Calculated properties

Ni(Me-amd)2 adsorbed on Al/Ni-terminated NiAl(110) precovered with 7.3 CH3 per nm², 1.64 nm² cell, Me-amd: N,N'-dimethylacetamidinate | rev-vdW-DF2 (remark: the surface itself rearranges; a bond is so stretched that an adsorbate may be little more than its pieces; the layer rearranges into a higher form than its reference, and a lower one may exist) | d_min(Ni–Al), adsorbate Ni to surface Al 2.34 Å | d_min(Ni_ads-Ni_surf) 2.34 Å | d_min(N–Al), adsorbate N to surface Al 2.01 Å | longest C-N bond length in the adsorbate 1.47 Å | maximum C–C bond distance in the adsorbate 1.52 Å | intramolecular Ni–N bond length of the adsorbed species 1.90 Å
CpZr(NMe2)3 precursor adsorbed on clean Ti(0001), associative (non-dissociative) adsorption at 0.84 nm⁻² | r2SCAN+rVV10 (remark: partly dissociated, with a bond stretched by over 18%; may include a change of the slab's magnetic state; the slab's magnetism is unchecked; the slab's magnetism is probably much exaggerated; at best metastable, as a reacted form is lower in r2SCAN+rVV10) | deformation energy of the substrate 1.16 eV | E(adsorbate in adsorbed geometry) − E(relaxed free adsorbate) 8.52 eV | adsorbate-surface interaction energy relative to the deformed fragments -13.90 eV | nonlocal correlation contribution to the adsorption energy (dispersion) -1.30 eV
silicon [No. 194], interstitial Li at the (0001) I3 (T2) stacking fault, charge state +1 | HSE06 on r2SCAN geometries (VASP) (remark: not checked against measurements) | segregation energy at the most favorable site in or next to the fault (negative if bound) 0.014 eV
reaction Cu(hfac)(vtms)(g) + 8/3 NH3(g) → Cu(s) + vtms(g) + 3/2 C2H2(g) + 2 CO(g) + 4/3 N2(g) + 6 HF(g), hfac: hexafluoroacetylacetonate, vtms: vinyltrimethylsilane, SiC5H12 | rev-vdW-DF2 (remark: this method missed its lab check, putting depositions too far uphill) | electronic energy of reaction 4.73 eV | reaction free energy at 200 °C with each gas at 1 bar -2.03 eV | reaction free energy at 300 °C with each gas at 1 bar -3.30 eV | reaction free energy at 400 °C with each gas at 1 bar -4.57 eV